Calculated properties

## beta-Ga2O3 (C2/m), Al on Ga's site next to Si on Ga's site, charge +1, at a 6-fold site of Ga and a 4-fold site of Ga, Cs symmetry
r²SCAN results
interatomic distance d_Si–O from the defect Si, averaged over 4 adjacent O atoms: 1.654 Å
interatomic distance d_Al–O from the defect Al, averaged over 3 adjacent O atoms: 1.879 Å
total spin magnetic moment: 0 Bohr magnetons